Calculations on Pd₁₄AgSb (I4/mmm) with r2SCAN yield a crystal density of 11.65 g/cm^3, a formation energy with respect to competing phases of 0 meV atom⁻¹, an E_coh per atom of 4.06 eV atom⁻¹ and a total density of states (TDOS) at E_F of 1.17 per eV per atom.

With r2SCANh, we obtain for Cu₈In₇SbSe₈S₈ (C2) a crystal density of 5.22 g/cm^3 and a formation energy with respect to competing phases of 36 meV atom⁻¹.